Relaxed structures from a DFT study of interstitial O near the interface of HfO2/SiO2 on Si(110)

They can include metastable forms and reference structures, such as a clean host or a free molecule. Learned potentials proposed many of the starting structures, and made any amorphous part.

A periodic cell (H4Hf34O131Si122), relaxed in r2SCAN:
291
Lattice="10.8885 0 0 0 11.549 0 -0.6497 0.8591 35.8661" pbc="T T T"
Si 2.414 5.868 0.164
Si 6.728 7.981 0.241
Si 2.554 9.873 0.248
Si 6.767 3.972 0.344
Si 8.034 6.002 0.286
Si 1.189 7.923 0.33
Si 7.914 10.051 0.301
Si 1.236 0.239 0.538
Si 6.503 0.39 0.493
Si 8.112 2.059 0.489
Si 2.589 2.151 0.452
Si 1.112 3.959 0.521
Si 3.938 5.974 2.074
Si 5.319 7.919 2.169
Si 3.899 9.812 2.219
Si 9.335 9.865 2.245
Si 5.362 4.076 2.268
Si 9.344 5.989 2.281
Si 10.73 7.926 2.288
Si 5.195 0.218 2.382
Si 10.776 0.179 2.436
Si 9.443 2.106 2.397
Si 3.937 2.188 2.361
Si 10.702 4.064 2.433
Si 2.6 5.995 4.107
Si 6.648 0.196 4.231
Si 7.996 2.127 4.245
Si 6.668 4.079 4.223
Si 8.014 6.004 4.214
Si 1.198 7.902 4.211
Si 6.626 7.903 4.154
Si 2.579 9.804 4.196
Si 8.004 9.818 4.196
Si 1.254 0.194 4.295
Si 2.552 2.165 4.258
Si 1.215 4.096 4.295
Si 5.29 0.207 6.143
Si 5.295 4.07 6.133
Si 3.922 5.987 6.09
Si 9.368 5.997 6.142
Si 5.289 7.9 6.093
Si 3.944 9.822 6.128
Si 9.367 9.819 6.136
Si 10.732 0.2 6.155
Si 3.941 2.143 6.151
Si 9.376 2.137 6.171
Si 10.733 4.076 6.213
Si 10.75 7.903 6.153
Si 1.234 0.2 8.03
Si 7.998 5.992 8.049
Si 6.617 7.897 8.029
Si 6.64 0.212 8.066
Si 2.583 2.137 8.072
Si 8.01 2.138 8.103
Si 1.218 4.058 8.137
Si 6.646 4.059 8.063
Si 2.589 5.972 8.066
Si 1.237 7.911 8.068
Si 2.595 9.831 8.071
Si 7.984 9.816 8.061
Si 9.421 6.005 9.916
Si 10.705 11.734 9.871
Si 3.902 2.143 10.024
Si 9.412 2.13 10.016
Si 5.319 4.034 10.01
Si 3.925 5.938 10.033
Si -0.129 7.927 9.977
Si 5.257 7.892 9.957
Si 3.92 9.834 10.041
Si 9.357 9.822 9.979
Si 5.281 11.76 9.987
Si -0.154 4.08 10.071
Si 2.37 2.174 11.848
Si 6.864 4.026 11.817
Si 8.098 6.003 11.813
Si 6.707 7.882 11.79
Si 1.128 11.736 11.758
Si 1.253 7.878 11.888
Si 6.681 11.777 11.868
Si 8.124 2.062 11.991
Si 2.551 5.947 11.989
Si 8.042 9.826 11.951
Si 2.535 9.853 11.986
Si 1.033 4.077 12.13
Si 5.373 4.102 13.535
Si 5.163 0.452 13.621
Si 3.83 2.346 13.597
Si 5.387 8.008 13.691
Si -0.119 11.708 13.714
Si 4.07 6.011 13.805
Si 9.293 6 13.82
Si -0.057 7.784 13.803
Si 4.114 9.935 13.769
Si 9.501 9.685 13.855
Si 9.236 1.895 14.129
Si 10.453 3.992 14.163
O 1.252 11.837 14.682
H 5.868 0.748 14.871
H 8.3 6.22 14.91
O 6.368 8.312 14.976
O 3.275 2.784 15.125
O 5.625 3.953 15.207
O 0.861 7.8 15.203
O 3.498 5.479 15.294
O 8.764 9.329 15.298
O 8.252 1.473 15.414
O 3.88 9.73 15.4
O 0.27 4.229 15.667
Si 4.095 4.032 15.844
Si 7.28 9.223 15.943
O 6.84 10.783 16.095
Si 1.251 11.528 16.258
O 0.432 10.14 16.412
Si 7.612 0.571 16.628
Si 0.942 8.613 16.591
Si 3.458 9.926 16.926
O 0.48 1.145 17.003
O 2.69 11.358 16.962
Si -0.126 4.498 17.202
O 2.439 8.683 17.211
O 9.41 5.39 17.35
O 4.036 3.92 17.433
O 7.196 8.505 17.373
O 6.53 1.399 17.533
O 8.777 11.619 17.645
O -0.026 7.999 17.701
O 10.404 3.165 18.038
O 1.065 5.244 18.013
O 4.545 9.947 18.127
Si 0.459 1.919 18.399
O 7.053 5.878 18.642
Si 8.644 5.752 18.706
O 1.923 2.299 19
Si 6.511 1.786 19.117
O 8.986 7.326 19.167
Hf 6.854 7.929 19.198
O 7.313 3.147 19.35
Hf 3.644 3.71 19.346
Si 10.487 7.99 19.252
Hf 9.111 11.11 19.504
O -0.126 1.002 19.639
Si 1.248 5.532 19.621
O 4.997 2.049 19.745
O 4.776 7.909 19.668
Si 4.24 9.491 19.677
O 2.834 5.575 19.855
O 7.714 9.601 19.932
O 7.25 0.595 19.987
O 0.58 6.967 20.02
O 10.383 9.432 19.981
O 9 4.977 20.085
O 2.737 9.801 20.13
O 0.576 4.345 20.484
O 5.021 4.775 20.485
Hf 6.996 4.544 20.721
O 5.236 10.114 20.787
O 6.701 6.716 21.02
Hf 1.604 1.456 21.061
O 2.983 2.954 21.131
Hf 4.48 6.63 21.409
O 9.04 11.273 21.539
Hf 6.918 10.768 21.655
O 3.165 12.024 21.793
Hf 10.087 4.64 21.924
Hf 4.577 2.105 21.972
O 3.077 7.95 22.018
O 0.717 11.195 21.986
O 6.373 3.06 22.059
O 9.53 7.437 22.102
Hf 2.472 9.986 22.139
Hf 9.987 9.423 22.252
O 8.067 5.014 22.517
O 5.632 12.016 22.635
O 9.423 2.864 22.69
O 7.806 9.215 22.673
O 0.998 2.168 22.805
O 3.401 5.553 22.78
Hf 7.728 7.1 22.833
O 0.937 8.767 22.948
O 0.515 5.525 22.992
O 5.596 7.384 23.108
Hf 10.123 0.875 23.206
Hf 1.768 6.962 23.454
O 3.76 2.878 23.721
O 8.178 0.927 23.805
Hf 7.558 2.884 23.752
O 3.743 9.999 23.769
O 9.826 10.508 23.909
O 5.986 4.652 24.443
Hf 4.024 4.835 24.518
Hf 4.868 8.471 24.63
O 6.234 10.12 24.605
Hf 4.896 11.667 24.557
Hf 1.876 2.304 24.727
O 6.043 1.836 24.843
O 8.329 6.626 24.756
O 3.322 7.074 24.832
O 0.139 1.194 24.992
O 3.068 0.777 25.239
O 2.109 4.282 25.26
Hf 8.222 10.521 25.344
O 0.667 6.792 25.353
O 7.978 3.473 25.633
O 9.584 9.142 25.931
Hf 7.128 5.395 26.03
O 5.869 7.084 25.996
Hf 9.77 7.283 26.126
O 8.807 12.045 26.41
O 4.491 9.227 26.604
O 5.153 11.754 26.605
O 3.966 5.423 26.674
Hf 6.497 2.207 26.768
Hf 1.768 5.665 26.783
O 1.562 2.043 26.872
Hf -0.177 12.087 27.012
O 7.331 9.895 27.057
O 4.438 2.491 27.315
O 1.684 10.826 27.343
Hf 3.183 0.774 27.415
O 6.298 4.117 27.412
O 8.532 6.123 27.352
Hf 4.454 7.394 27.476
O 2.397 7.561 27.539
O 0.122 4.744 27.563
Hf 5.719 10.276 27.946
O -0.204 7.472 28.015
O 2.452 4.407 28.326
Hf 1.102 9.038 28.265
O 10.363 1.807 28.404
Hf 4.435 4.188 28.38
O 10.345 10.49 28.444
O 6.79 1.192 28.458
Hf 0.999 3.03 28.695
O 5.522 5.976 28.943
O 5.325 8.539 28.95
Hf 9.75 5.694 28.987
O 4.214 11.429 29.029
O 2.528 1.783 29.291
O 4.079 6.25 29.293
O 8.252 4.585 29.699
Si 9.597 10.631 29.884
O 8.062 11.134 29.905
Si 7.288 1.011 29.988
O 1.832 8.972 30.042
O 0.212 4.373 30.117
O 4.665 3.333 30.297
O 9.563 9.141 30.425
O 8.305 2.138 30.507
Hf 4.052 1.156 30.58
O 9.681 6.681 30.713
Hf 5.401 7.326 30.695
O -0.361 11.555 30.824
O 5.982 0.898 30.918
Si 8.175 3.673 31.02
O 7.263 7.795 30.968
Si 8.846 7.948 31.23
Si 2.431 8.518 31.492
O 4.038 8.477 31.48
O 0.487 2.344 31.624
Si 0.067 3.918 31.684
Si 5.229 4.056 31.695
O 5.01 5.635 31.719
O 6.809 3.793 31.863
O 1.849 7.053 31.881
Si -0.174 0.934 32.116
O 9.39 4.011 32.065
O 3.283 11.783 32.125
O 1.942 9.531 32.645
O 1.097 4.692 32.655
O 4.411 3.155 32.796
O 8.957 8.35 32.795
O 9.306 1.139 32.887
Si 2.274 11.032 33.141
O 0.869 11.821 33.142
Si 1.312 6.23 33.156
O -0.148 6.684 33.641
Si 9.593 7.7 34.104
Si 4.353 3.09 34.425
Si 8.969 1.176 34.465
O 2.296 6.432 34.453
O 2.765 10.925 34.695
O 8.141 2.513 34.881
O 2.809 3.092 34.906
O 5.116 4.435 34.941
O 8.469 6.864 34.911
H 5.169 8.797 34.922
O 8.186 11.351 34.857
O 5.035 1.716 34.974
O -0.633 8.861 35.019
O -0.515 1.286 35.219
H -0.481 4.647 35.246

A periodic cell (H4Hf34O131Si122), relaxed in r2SCAN:
291
Lattice="10.8885 0 0 0 11.549 0 -0.6497 0.8591 35.8661" pbc="T T T"
Si 2.388 5.834 0.164
Si 2.532 9.851 0.242
Si 6.745 3.935 0.326
Si 7.994 5.985 0.252
Si 1.174 7.892 0.319
Si 6.69 7.961 0.258
Si 7.902 10.011 0.337
Si 1.212 0.208 0.55
Si 6.497 0.346 0.539
Si 8.092 2.029 0.51
Si 2.574 2.109 0.458
Si 1.099 3.918 0.53
Si 3.917 5.947 2.073
Si 9.325 5.962 2.249
Si 5.291 7.896 2.182
Si 3.874 9.789 2.219
Si 5.345 4.053 2.258
Si 10.718 7.896 2.282
Si 9.325 9.832 2.265
Si 5.174 0.189 2.41
Si 10.755 0.154 2.445
Si 9.427 2.083 2.41
Si 3.924 2.163 2.365
Si 10.686 4.039 2.438
Si 2.585 5.973 4.109
Si 6.635 0.172 4.248
Si 6.653 4.06 4.215
Si 8.003 5.983 4.195
Si 1.183 7.878 4.208
Si 6.61 7.88 4.157
Si 2.559 9.783 4.196
Si 7.988 9.794 4.207
Si 1.239 0.175 4.298
Si 2.537 2.147 4.26
Si 7.979 2.107 4.253
Si 1.199 4.077 4.3
Si 5.283 4.055 6.128
Si 3.91 5.971 6.09
Si 9.354 5.98 6.132
Si 5.276 7.883 6.096
Si 3.93 9.805 6.126
Si 9.355 9.802 6.142
Si 5.275 0.191 6.154
Si 10.718 0.186 6.158
Si 3.929 2.129 6.151
Si 9.363 2.122 6.175
Si 10.719 4.061 6.216
Si 10.737 7.885 6.151
Si 7.987 5.981 8.042
Si 6.606 7.886 8.03
Si 1.224 11.739 8.029
Si 6.629 0.201 8.073
Si 2.572 2.127 8.072
Si 7.998 2.127 8.105
Si 1.208 4.047 8.138
Si 6.635 4.049 8.058
Si 2.578 5.96 8.066
Si 1.226 7.899 8.065
Si 2.583 9.818 8.069
Si 7.973 9.805 8.065
Si 9.412 5.998 9.91
Si 10.696 11.729 9.869
Si 3.894 2.139 10.024
Si 9.404 2.124 10.015
Si 5.311 4.029 10.006
Si 3.917 5.932 10.033
Si -0.138 7.92 9.974
Si 5.249 7.886 9.957
Si 3.912 9.828 10.038
Si 9.349 9.817 9.979
Si 5.271 11.754 9.993
Si -0.163 4.075 10.071
Si 2.364 2.174 11.85
Si 6.859 4.024 11.811
Si 8.093 6.001 11.809
Si 6.704 7.88 11.787
Si 1.122 11.736 11.753
Si 1.245 7.874 11.883
Si 8.037 9.826 11.95
Si 6.675 11.776 11.872
Si 8.118 2.062 11.989
Si 2.547 5.947 11.989
Si 2.524 9.85 11.98
Si 1.028 4.077 12.129
Si 5.369 4.104 13.528
Si 5.153 0.451 13.622
Si 3.825 2.349 13.598
Si 5.387 8.013 13.688
Si -0.121 11.718 13.71
Si 4.07 6.015 13.804
Si 9.288 6.007 13.817
Si -0.062 7.792 13.799
Si 4.105 9.934 13.759
Si 9.5 9.695 13.85
Si 9.235 1.907 14.123
Si 10.453 4.003 14.161
O 1.253 11.855 14.673
H 5.85 0.733 14.88
H 8.292 6.224 14.905
O 6.368 8.335 14.968
O 3.277 2.789 15.129
O 5.629 3.956 15.199
O 0.861 7.819 15.197
O 3.502 5.484 15.294
O 8.767 9.344 15.295
O 8.248 1.488 15.406
O 3.871 9.723 15.389
O 0.275 4.247 15.661
Si 4.103 4.038 15.843
Si 7.283 9.239 15.939
O 6.847 10.799 16.103
Si 1.262 11.549 16.25
O 0.438 10.164 16.406
Si 7.619 0.591 16.628
Si 0.942 8.634 16.584
Si 3.46 9.934 16.916
O 2.705 11.372 16.946
O 0.505 1.173 17
Si -0.112 4.523 17.197
O 2.435 8.698 17.211
O 9.423 5.412 17.349
O 4.054 3.932 17.432
O 7.203 8.512 17.364
O 6.54 1.424 17.531
O 8.792 11.649 17.639
O -0.032 8.022 17.69
O 10.424 3.19 18.038
O 1.08 5.272 18.004
O 4.553 9.954 18.112
Si 0.484 1.947 18.395
O 7.069 5.899 18.644
Si 8.661 5.775 18.706
O 1.946 2.33 18.999
Si 6.527 1.815 19.114
O 8.999 7.349 19.169
Hf 6.87 7.953 19.194
Si 10.499 8.018 19.245
O 7.329 3.176 19.345
Hf 3.667 3.739 19.348
Hf 9.134 11.145 19.498
O -0.102 1.03 19.634
Si 1.268 5.562 19.611
O 5.017 2.078 19.75
O 4.791 7.928 19.665
Si 4.251 9.508 19.666
O 2.856 5.603 19.843
O 7.734 9.63 19.916
O 7.269 0.623 19.979
O 0.604 7 20.006
O 10.402 9.464 19.967
O 9.02 5 20.085
O 2.752 9.829 20.123
O 0.599 4.38 20.483
O 5.042 4.799 20.499
Hf 7.018 4.571 20.723
O 5.251 10.137 20.77
O 6.722 6.744 21.016
Hf 1.63 1.491 21.058
O 3.009 2.987 21.132
Hf 4.502 6.66 21.415
O 9.057 11.312 21.532
Hf 6.932 10.793 21.633
O 3.193 12.06 21.789
Hf 10.11 4.665 21.925
Hf 4.6 2.139 21.98
O 3.103 7.985 22.012
O 0.746 11.236 21.973
O 6.411 3.076 22.057
O 9.552 7.476 22.08
Hf 2.499 10.021 22.133
Hf 10.011 9.461 22.233
O 8.091 5.046 22.52
O 5.658 12.039 22.625
O 9.448 2.89 22.699
O 7.832 9.256 22.659
O 1.029 2.209 22.803
O 3.413 5.589 22.786
Hf 7.753 7.147 22.815
O 0.96 8.801 22.928
O 0.521 5.564 22.998
O 5.618 7.425 23.099
Hf 10.178 0.907 23.215
Hf 1.788 6.998 23.444
O 3.774 2.92 23.724
Hf 7.583 2.91 23.749
O 8.232 0.954 23.843
O 3.76 10.035 23.77
O 9.88 10.538 23.89
O 5.993 4.662 24.441
Hf 4.03 4.877 24.535
Hf 4.879 8.504 24.625
O 6.254 10.15 24.599
Hf 4.938 11.698 24.561
Hf 1.914 2.344 24.733
O 8.365 6.688 24.736
O 6.074 1.863 24.808
O 3.334 7.121 24.823
O 0.211 1.199 24.992
O 3.107 0.804 25.245
O 2.109 4.323 25.279
Hf 8.268 10.63 25.314
O 0.705 6.852 25.353
O 7.963 3.524 25.652
O 5.867 7.07 25.935
O 9.588 9.2 25.928
Hf 7.168 5.455 25.997
Hf 9.799 7.349 26.108
O 8.931 12.099 26.415
O 4.53 9.212 26.624
O 5.202 11.809 26.628
Hf 6.437 2.381 26.741
O 3.917 5.456 26.676
Hf 1.759 5.728 26.813
O 1.593 2.085 26.882
O 7.377 10.105 27.011
Hf -0.101 12.093 27.041
O 4.396 2.6 27.177
O 8.576 6.167 27.329
Hf 3.241 0.823 27.406
O 6.23 4.316 27.416
O 1.75 10.848 27.378
Hf 4.523 7.314 27.481
O 0.144 4.709 27.561
O 2.484 7.569 27.622
Hf 5.733 10.249 27.901
O -0.103 7.447 27.972
Hf 1.165 9.05 28.279
Hf 4.394 4.195 28.436
O 6.78 1.665 28.515
O -0.429 1.766 28.491
O 2.459 4.573 28.469
O 6.199 8.231 28.495
O -0.509 10.44 28.456
Hf 1.029 3.069 28.692
Hf 9.758 5.696 28.971
O 4.287 11.468 29.006
O 4.845 6.077 29.127
O 2.621 1.856 29.267
O 4.977 8.668 29.254
O 8.009 11.312 29.616
O 8.246 4.624 29.713
Si 9.458 10.615 29.792
Si 7.284 1.168 29.957
O 0.184 4.361 30.129
O 1.782 8.966 30.096
O 4.667 3.294 30.321
O 9.065 9.154 30.268
Hf 4.079 1.134 30.594
O 8.325 2.194 30.618
O 9.688 6.757 30.639
Hf 5.296 7.13 30.802
O 6.012 0.918 30.915
O -0.525 11.421 30.864
Si 8.159 3.745 31.057
O 7.161 7.5 31.188
Si 8.726 7.906 31.213
Si 2.348 8.453 31.542
O 0.382 2.286 31.581
O 3.945 8.313 31.566
Si 0.031 3.876 31.687
Si 5.172 3.986 31.742
O 4.752 5.521 31.835
O 6.775 3.907 31.871
O 1.704 7.006 31.884
Si -0.263 0.87 32.092
O 9.372 4.078 32.102
O 3.255 11.71 32.09
O 1.08 4.613 32.671
O 9.045 8.385 32.728
O 1.898 9.479 32.696
O 4.429 2.991 32.811
O 9.251 1.1 32.91
Si 2.233 11.001 33.125
O 0.829 11.789 33.087
Si 1.244 6.159 33.172
O -0.222 6.585 33.674
Si 9.567 7.686 34.066
Si 4.343 2.995 34.445
O 2.248 6.392 34.447
Si 8.945 1.136 34.488
O 2.723 10.938 34.683
O 8.37 6.912 34.831
O 8.118 2.474 34.906
O 2.796 3.026 34.91
O 5.106 4.355 34.924
H 5.134 8.803 34.935
O 8.171 11.31 34.891
O 5.019 1.635 35.019
O 10.248 8.818 35.003
O -0.525 1.25 35.217
H -0.505 4.599 35.265

A periodic cell (H4Hf34O131Si122, charge -2), relaxed in r2SCAN:
291
Lattice="10.8885 0 0 0 11.549 0 -0.6497 0.8591 35.8661" pbc="T T T"
Si 2.396 5.84 0.134
Si 6.73 7.944 0.24
Si 2.565 9.839 0.224
Si 8.036 5.963 0.308
Si 1.165 7.901 0.287
Si 7.909 10.018 0.304
Si 2.589 2.122 0.435
Si 6.767 3.939 0.376
Si 1.242 0.204 0.526
Si 6.506 0.356 0.528
Si 8.116 2.023 0.491
Si 1.105 3.928 0.513
Si 3.92 5.95 2.062
Si 5.312 7.89 2.164
Si 3.884 9.782 2.219
Si 9.34 9.838 2.244
Si 5.349 4.054 2.285
Si 9.342 5.963 2.299
Si 10.732 7.899 2.274
Si 10.793 0.146 2.438
Si 5.183 0.188 2.403
Si 9.455 2.072 2.393
Si 3.928 2.161 2.358
Si 10.703 4.037 2.431
Si 2.595 5.975 4.102
Si 6.618 7.882 4.149
Si 6.642 0.172 4.24
Si 7.994 2.104 4.235
Si 6.662 4.057 4.231
Si 8.008 5.984 4.223
Si 1.191 7.88 4.205
Si 2.575 9.779 4.2
Si 8.001 9.796 4.19
Si 1.252 0.169 4.303
Si 2.547 2.143 4.257
Si 1.211 4.074 4.295
Si 5.284 0.19 6.15
Si 3.935 2.126 6.149
Si 5.288 4.053 6.137
Si 3.915 5.971 6.086
Si 9.359 5.98 6.148
Si 5.284 7.883 6.089
Si 10.742 7.886 6.148
Si 3.938 9.804 6.13
Si 9.357 9.802 6.134
Si 10.723 0.184 6.155
Si 9.366 2.121 6.165
Si 10.725 4.059 6.211
Si 6.607 7.885 8.026
Si 1.223 11.738 8.028
Si 6.63 0.2 8.072
Si 2.574 2.126 8.068
Si 8.001 2.127 8.098
Si 1.208 4.046 8.136
Si 6.635 4.048 8.065
Si 2.58 5.96 8.061
Si 7.988 5.981 8.051
Si 1.226 7.9 8.064
Si 2.585 9.819 8.069
Si 7.974 9.805 8.06
Si 9.41 5.998 9.915
Si 10.692 11.728 9.865
Si 3.888 2.137 10.022
Si 9.4 2.124 10.01
Si 5.307 4.028 10.01
Si 3.912 5.933 10.03
Si -0.141 7.921 9.973
Si 5.244 7.887 9.95
Si 3.906 9.828 10.04
Si 9.343 9.817 9.978
Si 5.269 11.753 9.992
Si -0.163 4.074 10.07
Si 2.352 2.174 11.84
Si 6.853 4.024 11.812
Si 8.085 6.002 11.809
Si 6.697 7.881 11.779
Si 1.11 11.735 11.751
Si 1.234 7.875 11.884
Si 6.665 11.774 11.874
Si 8.111 2.061 11.983
Si 2.54 5.948 11.985
Si 8.031 9.825 11.95
Si 2.514 9.85 11.98
Si 1.018 4.078 12.133
Si 5.358 4.105 13.525
Si 5.137 0.451 13.619
Si 3.813 2.352 13.585
Si 5.381 8.02 13.681
Si -0.135 11.721 13.708
Si 4.064 6.02 13.799
Si 9.273 6.009 13.818
Si -0.076 7.792 13.804
Si 4.091 9.933 13.762
Si 9.486 9.697 13.861
Si 9.218 1.906 14.122
Si 10.43 4.002 14.168
O 1.241 11.861 14.656
H 5.828 0.736 14.878
H 8.273 6.228 14.9
O 6.373 8.355 14.938
O 3.254 2.798 15.101
O 5.605 3.952 15.189
O 0.847 7.81 15.191
O 3.488 5.484 15.275
O 8.752 9.344 15.295
O 8.22 1.493 15.383
O 3.86 9.703 15.381
O 0.232 4.243 15.663
Si 4.078 4.036 15.846
Si 7.266 9.246 15.955
O 6.837 10.813 16.082
Si 1.246 11.549 16.238
O 0.427 10.159 16.364
Si 7.607 0.601 16.634
Si 0.916 8.629 16.585
Si 3.443 9.926 16.915
O 2.695 11.368 16.911
O 0.491 1.172 16.978
Si -0.175 4.505 17.209
O 2.413 8.694 17.196
O 9.353 5.379 17.34
O 4.017 3.922 17.42
O 7.166 8.508 17.355
O 6.531 1.453 17.512
O 8.791 11.66 17.613
O -0.069 8.027 17.675
O 10.37 3.155 18.015
O 1.008 5.266 17.997
O 4.534 9.956 18.098
Si 0.456 1.934 18.391
O 7.017 5.917 18.596
Si 8.598 5.759 18.709
O 1.909 2.334 18.979
Si 6.5 1.831 19.11
O 8.967 7.334 19.146
Hf 6.831 7.941 19.218
Si 10.457 8.009 19.24
O 7.289 3.193 19.361
Hf 3.637 3.745 19.366
Hf 9.087 11.14 19.499
O -0.126 1.007 19.613
Si 1.211 5.542 19.614
O 4.757 7.93 19.644
O 4.988 2.078 19.726
Si 4.226 9.51 19.663
O 2.8 5.579 19.805
O 7.234 0.622 19.943
O 10.369 9.463 19.94
O 7.71 9.639 19.865
O 0.573 6.998 19.985
O 8.962 4.994 20.087
O 2.73 9.844 20.103
O 0.53 4.373 20.482
O 5.012 4.8 20.489
O 5.241 10.14 20.742
Hf 6.981 4.568 20.783
O 6.715 6.737 20.989
Hf 1.583 1.471 21.074
O 2.965 2.98 21.114
Hf 4.479 6.682 21.446
O 9.01 11.339 21.515
Hf 6.901 10.796 21.641
O 3.157 12.058 21.768
Hf 4.577 2.145 21.971
Hf 10.058 4.667 21.966
O 3.043 7.98 21.975
O 0.7 11.21 21.97
O 6.375 3.112 22.124
O 9.526 7.478 22.065
Hf 2.463 10.011 22.141
Hf 9.994 9.455 22.219
O 8.07 5.106 22.546
O 7.794 9.236 22.561
O 5.651 12.071 22.592
O 0.965 2.186 22.802
O 9.383 2.929 22.791
O 3.407 5.566 22.751
Hf 7.724 7.174 22.854
O 0.496 5.546 23.006
O 5.583 7.47 23.029
O 0.927 8.793 22.951
Hf 10.078 0.922 23.247
Hf 1.769 6.979 23.463
O 3.776 2.87 23.698
O 3.739 10.064 23.719
O 8.193 0.988 23.927
Hf 7.481 2.949 23.926
O 9.746 10.504 23.86
O 6.037 4.704 24.464
Hf 4.056 4.828 24.506
O 6.272 10.175 24.536
Hf 4.934 11.718 24.539
Hf 4.855 8.521 24.649
Hf 1.876 2.293 24.741
O 8.408 6.889 24.772
O 3.335 7.094 24.766
O 6.035 1.862 24.887
O 0.13 1.151 25.007
O 3.088 0.769 25.201
O 2.102 4.278 25.202
O 0.732 6.859 25.364
Hf 8.262 10.555 25.4
O 7.821 3.535 25.849
O 5.931 7.204 25.761
Hf 7.22 5.569 26.07
Hf 9.899 7.484 26.139
O 9.844 9.402 26.063
O 3.987 5.37 26.539
O 8.762 12.076 26.518
O 4.529 9.164 26.618
O 5.188 11.693 26.581
O 1.589 2.017 26.83
Hf 1.902 5.646 26.81
Hf 6.55 1.962 26.964
O 7.355 9.706 26.962
Hf -0.151 12.006 27.071
O 4.457 2.502 27.169
O 8.775 6.186 27.276
O 1.733 10.821 27.319
Hf 3.254 0.796 27.382
Hf 4.691 7.231 27.481
O 0.244 4.715 27.578
O 2.569 7.496 27.581
O 6.145 5.637 27.695
Hf 5.785 10.204 27.937
O -0.054 7.512 28.025
Hf 1.298 9.017 28.242
O 2.617 4.359 28.285
O -0.398 1.745 28.448
O 6.487 3.216 28.388
Hf 4.731 4.227 28.361
O 6.831 12.113 28.469
Hf 1.124 3.041 28.637
O -0.44 10.455 28.569
Hf 9.895 5.691 28.95
O 5.5 8.455 28.94
O 4.228 11.377 29.005
O 2.567 1.715 29.248
O 4.387 6.13 29.281
O 8.428 4.575 29.62
Si 7.327 0.826 30.005
Si 9.732 10.529 30.023
O 0.327 4.293 30.123
O 1.929 8.976 30.066
O 8.215 11.037 30.214
O 8.308 2.057 30.337
O 4.533 3.295 30.35
Hf 4.071 1.13 30.538
O 9.656 9.022 30.52
Hf 5.38 7.187 30.64
O 9.837 6.581 30.756
O 7.337 7.526 30.838
O 6 0.86 30.916
Si 8.204 3.59 30.858
O -0.181 11.425 30.962
Si 8.877 7.788 31.202
O 4.107 8.404 31.506
Si 2.506 8.489 31.5
O 0.567 2.288 31.739
O 6.83 3.73 31.687
Si 0.088 3.846 31.665
Si 5.237 3.993 31.668
O 5.045 5.566 31.825
O 1.872 7.042 31.903
O 9.393 3.871 31.975
O 3.303 11.794 32.145
Si -0.082 0.877 32.197
O 1.054 4.667 32.683
O 2.026 9.504 32.672
O 4.511 3.087 32.844
O 8.855 8.191 32.797
O 9.353 1.079 32.905
Si 1.316 6.199 33.141
Si 2.34 11.008 33.161
O 0.925 11.787 33.293
O -0.113 6.684 33.701
Si 9.57 7.649 34.099
Si 4.372 3.054 34.439
Si 8.951 1.145 34.454
O 2.308 6.378 34.458
O 2.847 10.872 34.729
O 8.105 2.478 34.87
O 2.817 3.062 34.906
H 5.173 8.758 34.922
O 8.159 11.324 34.855
O 5.023 1.681 35.038
O 5.1 4.402 35.006
O 8.506 6.794 34.98
O 10.203 8.849 35.009
O -0.577 1.272 35.288
H -0.503 4.599 35.256
